DFT results

RbIO2F2 (P21) | r2SCAN+rVV10 | theoretical density 4.35 g/cc | cohesive energy per atom 3.22 eV per atom
orthorhombic Pt3Sb2 (Ibam) | r²SCAN | theoretical density 14.25 g/cc | energy relative to the most stable decomposition products 8 meV/atom | cohesive energy per atom 4.81 eV per atom | DOS(EF) 0.25 per eV per atom
orthorhombic Pb2BiVO6 (Cmc21) | r²SCAN | theoretical density 7.76 g/cc | energy relative to the most stable decomposition products 6 meV/atom | cohesive energy per atom 4.74 eV per atom
monoclinic Hg5As2I4 (Cc) | r2SCAN+rVV10 | theoretical density 7.23 g/cc | energy relative to the most stable decomposition products 15 meV/atom | cohesive energy per atom 1.64 eV per atom